With mTASK, we obtain for the (110) surface of BiIrTh [F-43m] (film thickness 4.8 Å) an electron affinity χ of 2.16 eV.